crystal, system, functional, remark, result
reaction Al(acac)(CH3)* → Al(CH3)* + acac* on Al-terminated RuAl(100), acac: acetylacetonate, optB88-vdW//rev-vdW-DF2, this method puts whole depositions too far uphill, "surface reaction energy ΔE, each adsorbate in its own cell 2.04 eV"
"W(110), with half a layer of O in threefold hollows (2×1)", "reaction Hf(NMe2)4 → Hf(NMe2)3* + NMe2* (dissociative adsorption), 1.13 nm² cell", rev-vdW-DF2//r2SCAN+rVV10, not checked against measurements, "energy of the product relative to the separated reactants -2.66 eV; reaction energy ΔE, separated reactants → product, at the most favorable site found -3.05 eV"
a-Al2O3 (7.2 OH/nm²), "reaction acetone → C3H5O* + H* (as an enolate), in-plane cell area 1.11 nm²", HSE06-D3(BJ)//r2SCAN+rVV10, not checked against measurements; one patch of a glass that a learned potential made; other bonds change too; the slab has a lower form, "reaction energy with the products still adsorbed and the surface annealed, referenced to the separated reactants -0.66 eV"
"I-transfer step from adsorbed CH3I to the Ni(111) surface, CH3I* → CH3* + I*", -, optB88-vdW//rev-vdW-DF2, not checked against measurements, "surface reaction energy ΔE, each adsorbate in its own cell -1.39 eV"
reaction Co(iPr-amd)2* + H* → Co(iPr-amd)* + HiPr-amd* on Si-terminated CoSi2(111), "HiPr-amd: N,N'-diisopropylacetamidine, iPr-amd: N,N'-diisopropylacetamidinate", RPBE//rev-vdW-DF2, this method puts whole depositions too far uphill, "surface reaction energy ΔE, each adsorbate in its own cell -3.28 eV"
dissociation step *SiH3SiH2 → *SiH3 + *SiH2 on the (111) facet of Cu, -, rev-vdW-DF2, not checked against measurements, "surface reaction energy ΔE, each adsorbate in its own cell 0.03 eV"
"AlN(0001) with a mixed 3:1 NH2:NH3 termination, one group on every top Al atom", "reaction N-H* + HfCl4 → N-HfCl3* + HCl, in-plane cell area 1.00 nm²", ωB97M-V//r2SCAN+rVV10, not checked against measurements; the polar slab has an unscreened field, ΔE_rxn (separated reactants → adsorbed products) -1.43 eV; ΔE_rxn (separated reactants → separated products) -1.03 eV; energy required to desorb the gaseous product 0.40 eV
a-SiO2 (4.1 OH/nm²), "reaction O-H* + Si2Cl6 → O-Si(SiCl3)Cl2* + HCl, in-plane cell area 1.45 nm²", HSE06-D3(BJ)//r2SCAN+rVV10, not checked against measurements; one patch of a glass that a learned potential made; the slab has a lower form, ΔE_rxn (separated reactants → adsorbed products) -1.07 eV; ΔE_rxn (separated reactants → separated products) -0.67 eV; energy required to desorb the gaseous product 0.40 eV
Si3H8* dissociation to SiH3SiH2* + SiH3* on NiSi2(111)-Si, -, RPBE//rev-vdW-DF2, not checked against measurements, "surface reaction energy ΔE, each adsorbate in its own cell -0.93 eV"
MoF4(ads) → MoF3(ads) + F(ads) on Si-terminated Mo5Si3(110), -, RPBE//rev-vdW-DF2, this method puts whole depositions too far uphill, "surface reaction energy ΔE, each adsorbate in its own cell -0.84 eV"
reaction MoCp2Cl2* + AlH2* → MoCp2Cl* + AlH2Cl* on Mo(110), -, RPBE//rev-vdW-DF2, this method puts whole depositions too far uphill, "surface reaction energy ΔE, each adsorbate in its own cell -2.63 eV"
CCCC* → 2 C2* on the Si-terminated PtSi(011) surface (b < a < c), -, RPBE//rev-vdW-DF2, not checked against measurements, "surface reaction energy ΔE, each adsorbate in its own cell 2.18 eV"